{"formula": "AgZn2Ga", "sg": "R3m", "case": "under +1.12% shear between [1-100] and [11-20]", "xc": "optB86b-vdW", "electronic DOS in a window of about ±0.2 eV centered on the Fermi energy [states/eV per atom]": 0.280, "mean carrier speed at the Fermi energy [10⁵ m/s]": 9.916}